Computed values

When tetragonal CaMn2Sn2 in No. 139 is calculated with r²SCAN-L (remark: not the ground state), the net magnetic moment μ is 1.06 μB/atom. We ran RPA@r²SCAN on tetragonal BiO2 in No. 136 (Imma symmetry before relaxation) and found that its heat of formation is -0.97 eV/atom.